DFT results

Formula & Space group & System & Theory & Remark & Zirconium-91 principal hyperfine coupling (smallest in magnitude) [MHz] & A(⁹¹Zr) principal value (middle in magnitude) [MHz] & Largest-magnitude principal value of the ⁹¹Zr hyperfine tensor [MHz] \\
\hline
monoclinic ZrO2 & P21/c & Se on O's site, charge -1, spin 1/2, on the O site with 3 Zr at a mean 2.09 Å, about C1 symmetry, nucleus: Zr with 7 O at 2.06 to 2.29 Å, 3.13 Å from the atom with the most spin & HSE06 & hardly checked against measurements for such a metal; much of the isotropic part may be the PAW potential's error; the isotropic part is numerically unsure by about 3 MHz; the orbital term is left out, and may be large; the isotropic part lacks core polarization & 20.3 & 36.0 & 43.5 \\